DFT results

When Cr1 P2 Ru1(010) (Pmc2₁, No. 26) (12.2 Å slab) is calculated with DFT (r2SCAN), the nearest-neighbor distance averaged over all atoms is 2.277 angstrom, the z_max − z_min of the slab's atomic positions is 11.09 angstrom and the shortest interatomic contact is 2.237 angstrom.